First-principles data

We ran r²SCAN on tetragonal Ga2Ir2CoMnV2 (P-4m2, no. 115) and found that its occupation n_3d per V atom is 3.9, its V 3d-band center vs. EF (occupied states) is -2.59 eV, its occupation n_3d per Mn atom is 5.7, its Mn 3d-band center vs. EF (occupied states) is -2.71 eV, its occupation n_3d per Co atom is 7.8 and its Co 3d-band center vs. EF (occupied states) is -2.50 eV.